{"compound": "NbMoN₂", "space_group": "P6̄m2", "system": "+2% biaxial strain in the (0001) plane", "method": "PBEsol", "electronic DOS in a window of about ±0.2 eV centered on the Fermi energy [states/eV per atom]": 0.448, "average band velocity magnitude at EF [10⁵ m/s]": 4.025, "ΔE vs. the undeformed cell [meV per atom]": 17.08, "average in-plane stress (tensile positive) [GPa]": 13.24}
{"compound": "Li₄Mn₅Sn₃O₁₆", "space_group": "Cm", "method": "r2SCAN", "total magnetic moment per atom [μB per atom]": 0.68}
{"compound": "Fe2Au3Ni3", "space_group": "Pmmm", "method": "PBE", "remark": "doubtful: it includes the strain energy of another functional's geometry", "enthalpy of formation [eV atom⁻¹]": 0.16}
{"compound": "TiN", "system": "at 9 GPa", "experiment": "TiN (Fm-3m) at ambient pressure: bulk modulus = 270 GPa (polycrystal, 298 K)", "method": "PET-OMAD-S (machine-learned potential)", "B0 [GPa]": 294}
{"compound": "LiAgFeF₄", "space_group": "Pc", "method": "r2SCAN", "total magnetic moment per atom [μB per atom]": 0.00}
{"compound": "Ba₂ZrSnO₆", "space_group": "Fm3̄m", "system": "+1.5% uniaxial strain along [111], other dimensions held", "method": "rigid-ion Morse (force field)", "ΔE vs. the undeformed cell [meV per atom]": 2.828, "uniaxial stress (+ tensile, − compressive) [GPa]": 4.129}
{"compound": "ordered W₀.₅Mo₀.₅N", "space_group": "Pmm2", "system": "+3% shear strain between [001] and [100]", "method": "PBEsol", "average nearest-neighbour interatomic distance [Å]": 2.155, "shortest center-to-vertex distance in the W coordination polyhedron [Å]": 2.145, "maximum distance from W to its first-shell neighbors [Å]": 2.191}
{"compound": "Mo₃ReS₅Se₃", "space_group": "Pm", "system": "+1% uniaxial strain along [010]", "method": "GFN1-xTB (tight binding)", "remark": "doubtful: it relaxed to a cell whose proportions differ from the given one's by over 8%", "electronic DOS in a window of about ±0.4 eV centered on the Fermi energy [states/eV per atom]": 0.233, "ΔE vs. the undeformed cell [meV per atom]": 0.668, "uniaxial stress (+ tensile, − compressive) [GPa]": 1.139}
{"compound": "ordered CaCl₁.₅Br₀.₅", "space_group": "P3m1", "method": "PBE+D3(BJ)", "B0 [GPa]": 17}
{"compound": "BN", "system": "free-standing 2D crystal", "method": "HSEsol", "ionization energy [eV]": 6.68}
{"compound": "YScSi₂O₇", "space_group": "C2", "method": "PBEsol", "calculated band gap [eV]": 4.53}
{"compound": "Rb4PCl", "space_group": "P-6m2", "system": "at 2 GPa", "method": "TPSS", "calculated minimum direct band gap [eV]": 0.853}